We ran AM05+SOC on cubic Mn₃PdC [Pm-3m, cubic] (remark: not the ground state) and found that its electronic density of states near the Fermi level (within about 0.2 eV) is 0.677 states/eV per atom, its maximum site-projected spin moment is 2.909 Bohr magnetons and its maximum on-site orbital magnetic moment (absolute value) is 0.047 Bohr magnetons. We ran DFT (PBEsol) on trigonal Ta₂Mo₃VC₃ [P3m1, trigonal] (on the lattice of Ta2Nb3VC3) and found that its electronic density of states near the Fermi level (within about 0.2 eV) is 0.489 states/eV per atom.